First-principles data

According to r²SCAN+U, K3CeCl6 (R-3) has an E_hull of 39 meV/atom and a density of 2.24 g/cm³. According to DFT-r2SCAN, CuInHfSe4 (Imma) has a principal component of the electric field gradient at the copper site of -1.45 ×10²¹ V/m², a (Vxx − Vyy)/Vzz at the Cu site of 0.79, a magnitude of e²qQ/h at the Cu site of 7.70 MHz, a highest Cu NQR frequency of 4.23 MHz, a principal component of the electric field gradient at the indium site of 8.31 ×10²¹ V/m² and a (Vxx − Vyy)/Vzz at the In site of 0.09.